Simulation summary

Ag1 Li4 Na3 S4 (space group P-43m, #215)
functional: HSEsol
remark: doubtful: it includes the strain energy of another functional's geometry
mixing enthalpy with respect to F-43m NaLiS and F-43m AgLiS: 1.812 meV/atom

Ag1 Li2 Na1 S2 (space group P-4m2, #115)
functional: PBE+D3
mixing enthalpy with respect to F-43m NaLiS and F-43m AgLiS: 12.23 meV/atom